[rigid-ion Morse (force field)] Mg3Zn2O5 (I4/mmm), (110) surface, 6.4 Å film: surface energy = 1.06 J/m2
[DFT-PBE] Pb3SnSeTe3 (P4/mmm): lattice constant a = 4.558 Å, lattice constant c = 12.91 Å, density = 7.443 g/cm³, mean distance to the nearest neighbour = 3.178 Å, shortest distance between two atoms = 3.131 Å
[WC] B20 MnSi (001) surface (P2_13, cubic), thickness t = 6.7 Å: work function = 4.37 eV
[DFT-r2SCAN] rhombohedral Al2SbP (11-20) surface (R3m, rhombohedral), thickness t = 6.2 Å: ionization energy = 5.26 eV
[DFT-PBEsol] 3R-CuInO2 (10-10) surface, thickness t = 3.8 Å: work function = 5.44 eV
[PET-OMat-S (machine-learned potential)] monoclinic Ni2GeSi (001) surface (P2_1, monoclinic), thickness t = 9.4 Å: surface energy = 0.74 J/m2
[DFT-PBEsol] BeAlB, (110) film, about 9 Å thick, with Zn for the outermost Al (remark: doubtful): density of states within about 0.2 eV of the Fermi level = 0.250 states/eV per atom
[optB88-vdW] Ga3AlIn2N6 (P31m): hole mass (harmonic mean over directions) = 0.398 m_e